Calculated properties

[r²SCAN] Nb5Ge (010) surface (Cmmm), slab thickness = 6.8 Å: surface energy per unit area = 2.69 J m⁻²
[HSE12] Cu3Ag (110) surface (P4/mmm), slab thickness = 9.5 Å (remark: doubtful: it includes the strain energy of another functional's geometry): surface energy per unit area = 1.14 J m⁻²
[r2SCAN+SOC] AcAt3 (0001) surface (P63/m), slab thickness = 4.9 Å (remark: doubtful: it includes the strain energy of another functional's geometry): surface energy per unit area = 0.09 J m⁻²
[r2SCAN+SOC] Ir2LaGeSi (100) surface (I4mm), slab thickness = 8.3 Å (remark: doubtful: it includes the strain energy of another functional's geometry): surface energy per unit area = 1.56 J m⁻²
[r2SCAN+D4] Hg2K2AsSb (11-20) surface (P3m1), slab thickness = 7.0 Å: surface energy per unit area = 0.42 J m⁻²
[r²SCAN] WTa3HfC5 (110) surface (I4mm), slab thickness = 4.5 Å: surface energy per unit area = 1.72 J m⁻²
[HSE12s] Mo2CoNiSi2 (R3m), (11-20) surface, 7.7 Å film (remark: doubtful: it includes the strain energy of another functional's geometry): surface energy per unit area = 2.08 J m⁻²
[GGA-PBEsol] TlSbTeO6 (11-20) surface (P312), slab thickness = 10.6 Å: surface energy per unit area = 0.80 J m⁻²
[r²SCAN] Sc2WBiO8 (Cmmm), (010) surface, 3.4 Å film: surface energy per unit area = 1.03 J m⁻²
[PET-MAD-S 1.6 (machine-learned potential)] ZrCu3 (P63/mmc), (0001) surface, 8.4 Å film: surface energy per unit area = 1.83 J m⁻²
[PET-OMat-S (machine-learned potential)] CuMgAs (11-20) surface (P3m1), slab thickness = 4.1 Å: surface energy per unit area = 0.69 J m⁻²
[HSE] U2N2Te (101) surface (I4/mmm), slab thickness = 3.7 Å (remark: doubtful: it includes the strain energy of another functional's geometry): surface energy per unit area = 0.89 J m⁻²
[PET-OMat-S (machine-learned potential)] Pt8Ni (I4/mmm), (001) surface, 5.8 Å film: surface energy per unit area = 1.95 J m⁻²
[r2SCAN+D3(BJ)+SOC] RuIn3 (P42/mnm), (100) surface, 7.0 Å film (remark: doubtful: it includes the strain energy of another functional's geometry): surface energy per unit area = 1.67 J m⁻²
[rev-vdW-DF2] ZnPt2LaSi (100) surface (P4/nmm), slab thickness = 8.4 Å (remark: doubtful: it includes the strain energy of another functional's geometry): surface energy per unit area = 1.31 J m⁻²
[GGA-PBEsol] NbTaN (010) surface (P21/m), slab thickness = 7.7 Å: surface energy per unit area = 3.00 J m⁻²